BaSr5S6 (C2/m) by r²SCAN+rVV10 → rms displacement u_rms of Ba along [100] at T = 298 K 0.091 Å, rms displacement of Ba along the b axis at 298 K 0.091 Å, rms vibrational amplitude of barium in the c direction at 298 K 0.091 Å, rms displacement u_rms of Sr along [100] at T = 298 K 0.093 Å, rms displacement of Sr along the b axis at 298 K 0.093 Å, rms vibrational amplitude of strontium in the c direction at 298 K 0.093 Å
BeS2Zn (Cm) by DFT (r2SCAN) → rms displacement u_rms of Zn along [100] at T = 298 K 0.095 Å, rms displacement of Zn along the b axis at 298 K 0.094 Å, rms vibrational amplitude of zinc in the c direction at 298 K 0.091 Å, rms displacement u_rms of Be along [100] at T = 298 K 0.090 Å, rms displacement of Be along the b axis at 298 K 0.093 Å, rms vibrational amplitude of beryllium in the c direction at 298 K 0.091 Å
Cu2ZnSiS4 (Pc) by DFT (r2SCAN) → rms displacement u_rms of Cu along [100] at T = 298 K 0.110 Å, rms displacement of Cu along the b axis at 298 K 0.118 Å, rms vibrational amplitude of copper in the c direction at 298 K 0.116 Å, rms displacement u_rms of Zn along [100] at T = 298 K 0.100 Å, rms displacement of Zn along the b axis at 298 K 0.103 Å, rms vibrational amplitude of zinc in the c direction at 298 K 0.103 Å
Bi2FeInO6 (R3) by r²SCAN+U → rms vibrational amplitude of bismuth in the c direction at 298 K 0.084 Å, root mean square atomic displacement (Bi, ⊥ c, 298 K) 0.088 Å, rms vibrational amplitude of iron in the c direction at 298 K 0.082 Å, root mean square atomic displacement (Fe, ⊥ c, 298 K) 0.075 Å, rms vibrational amplitude of indium in the c direction at 298 K 0.080 Å, root mean square atomic displacement (In, ⊥ c, 298 K) 0.074 Å